[PBEsol] TaTiMn4 (F-43m): magnetic moment = 0.3 μB/atom
[r²SCAN] RhCoZr2 (P4/mmm, #123): magnetic moment = 0.4 μB/atom
[PBEsol+U] WMnBaO6 (P312, #149), under uniaxial strain of -2% in the [11-20] direction: magnetic moment = 0.3 μB/atom
[r2SCAN+D3(BJ)] LiRh3Ca2 (R-3m, #166): magnetic moment = 0.2 μB/atom
[Hartree-Fock] TaCrSrBaO6 (F-43m, #216) (remark: not the ground state): magnetic moment = 0.3 μB/atom
[MN15-L] AlTiIrNb (F-43m, #216), with the lattice vectors of NbIrCuAl: magnetic moment = 0.7 μB/atom
[MVS] Cd2MnI5Cl (Cm): magnetic moment = 0.6 μB/atom
[v2-sregTM] Ni4CaO8 (R-3m, #166), -1.5% [0001] uniaxial strain, lateral dimensions fixed: magnetic moment = 0.1 μB/atom
[mBEEF] rhombohedral V2O3, -1% isotropic strain within the (11-20) plane: magnetic moment = 0.8 μB/atom
[TPSS] GaCoFeTi (F-43m, #216), with the lattice vectors of TiFeCoAl: magnetic moment = 0.0 μB/atom
[PBEsol] FeCaOS (P2_1, #4), +1.2% isotropic strain within the (100) plane: magnetic moment = 0.0 μB/atom
[r²SCAN] Heusler Ru2VSi (remark: not the ground state): magnetic moment = 0.2 μB/atom
[r²SCAN] NbTiY2Ge2 (P-4m2, #115) (remark: doubtful: two programs disagree under PBEsol): magnetic moment = 0.1 μB/atom
[AM05] PtMnZr (P4/nmm, #129) (remark: not the ground state): magnetic moment = 1.3 μB/atom
[PBEsol] Mn2CSb (P6_3/mmc, #194): magnetic moment = 1.0 μB/atom
[PBEsol] GaRhEu (P4/nmm, #129): magnetic moment = 2.4 μB/atom